rhombohedral F3Na in R-3m by DFT (PBEsol) (remark: doubtful: the cell is unstable against strain in DFT) → single-crystal elastic constant C11 29.93 GPa, single-crystal elastic constant C12 40.38 GPa, single-crystal elastic constant C13 18.31 GPa, single-crystal elastic constant C33 98.14 GPa, single-crystal elastic constant C44 15.49 GPa
Na2GaF5 in P4/mmm by HSE06 hybrid DFT (remark: doubtful: the cell is unstable against strain in DFT) → single-crystal elastic constant C11 53.44 GPa, single-crystal elastic constant C12 4.79 GPa, single-crystal elastic constant C13 7.68 GPa, single-crystal elastic constant C33 142.0 GPa, single-crystal elastic constant C44 -21.23 GPa
TiRhCuPb in F-43m by HSE06 hybrid DFT (remark: doubtful: the cell is unstable against strain in DFT) → single-crystal elastic constant C11 147.8 GPa, single-crystal elastic constant C12 159.5 GPa, single-crystal elastic constant C44 41.00 GPa
SrTiF6 in R-3m by SevenNet-0 (machine-learned potential) → single-crystal elastic constant C11 67.69 GPa, single-crystal elastic constant C12 65.49 GPa, single-crystal elastic constant C13 35.72 GPa, single-crystal elastic constant C33 111.6 GPa, single-crystal elastic constant C44 11.69 GPa
cubic AlBaHfIr in F-43m by DFT (PBEsol) → single-crystal elastic constant C11 158.7 GPa, single-crystal elastic constant C12 86.88 GPa, single-crystal elastic constant C44 -1.12 GPa, median photon energy hν for optical transitions 1.561 eV
tetragonal AgBr2K in P4/nmm by MACE-MPA-0+D3(BJ) (machine-learned potential) → single-crystal elastic constant C11 -22.75 GPa, single-crystal elastic constant C12 60.70 GPa, single-crystal elastic constant C13 10.70 GPa, single-crystal elastic constant C33 38.04 GPa, single-crystal elastic constant C44 -1.82 GPa
tetragonal InLaN in P4/nmm by HSE06 hybrid DFT → single-crystal elastic constant C11 44.98 GPa, single-crystal elastic constant C12 51.19 GPa, single-crystal elastic constant C13 12.40 GPa, single-crystal elastic constant C33 16.54 GPa, single-crystal elastic constant C44 3.18 GPa
cubic AuGaNi2 in Fm-3m by DFT-LDA (remark: doubtful: the cell is unstable against strain in DFT) → single-crystal elastic constant C11 195.2 GPa, single-crystal elastic constant C12 214.7 GPa, single-crystal elastic constant C44 36.85 GPa